[vdW-DF] SnCaHf₂O₆ (No. 38) (remark: doubtful): hole effective mass (harmonic mean over directions) = 1.727 mₑ
[DFT-PBE] HfTiO4 (P-421m), +0.5% uniaxial strain along [100]: hole effective mass (harmonic mean over directions) = 2.536 mₑ, total energy per atom referenced to zero strain = 0.101 meV/atom, stress along the uniaxial loading direction (positive for tension) = 0.709 GPa
[SCAN] CdMg4O5 (I-4m2), -0.8% biaxial strain in the (001) plane (remark: doubtful): hole effective mass (harmonic mean over directions) = 1.602 mₑ
[vdW-DF-C09] ordered W₀.₂₅Mo₀.₇₅S₁.₇₅Se₀.₂₅ (No. 156), (0001) biaxial strain, ε = -1%: hole effective mass (harmonic mean over directions) = 0.991 mₑ
[r²SCAN+rVV10] TaVO5 (P21/m), at 1.5 GPa: hole effective mass (harmonic mean over directions) = 2.429 mₑ
[PBE+D3(BJ)] CdB₂I₈ (No. 164) (remark: doubtful): hole effective mass (harmonic mean over directions) = 1.064 mₑ
[DFT-PBEsol] Zr3HfO8 (I-42m) (remark: doubtful): hole effective mass (harmonic mean over directions) = 1.608 mₑ
[AM05] ordered Hf₀.₂₅Ti₀.₇₅O₂ (No. 71), (001) biaxial strain, ε = +1.5%: hole effective mass (harmonic mean over directions) = 2.242 mₑ, total energy per atom referenced to zero strain = 8.902 meV/atom, avg. in-plane stress (+ = tension) = 8.611 GPa
[PBEsol+D3] K₂Mg₂SbBi (No. 99) (remark: doubtful): hole effective mass (harmonic mean over directions) = 0.476 mₑ
[rev-vdW-DF2] GeBiSbTe4 (R3m), -1.5% biaxial strain in the (0001) plane, other dimensions held (remark: doubtful: the gap is so narrow that the bands may be inverted): hole effective mass (harmonic mean over directions) = 0.326 mₑ
[DFT-PBE] YInGa₄N₆ (No. 8) (remark: doubtful): hole effective mass (harmonic mean over directions) = 1.276 mₑ
[DFT-r2SCAN] Li₂NbBiO₆ (No. 146): hole effective mass (harmonic mean over directions) = 2.012 mₑ